DFT results

bare (100) face of TiN vs. amorphous SiO2 with 4.1 OH per nm², initial uptake of tricarbonyl(trimethylenemethane)ruthenium after the inhibitor pivalic acid (100 Pa; a layer with a one-molecule gap in each cell wherever it stays), precursor at 10 Pa
functional: transition-state theory on rev-vdW-DF2//r²SCAN+rVV10 (no better than guessing on published processes)
remark: this method missed its lab check on sticking probabilities; first steps on ideal surfaces, not a film's selectivity; one patch of a glass that a learned potential made; the limits are for a further step that takes 1 s or no time; the reference surface relaxed to a lower form; the slab has a lower form; this approach missed its lab check on selectivity; uptake on SiO2 may be too high; uptake on TiN(100) is rough
lower-bound estimate of the decadic logarithm of the uptake-rate ratio of TiN(100) to SiO2 at 150 °C: -26.7
upper estimate of the log10 relative uptake rate, TiN (100) versus SiO2, at 150 °C: -17.8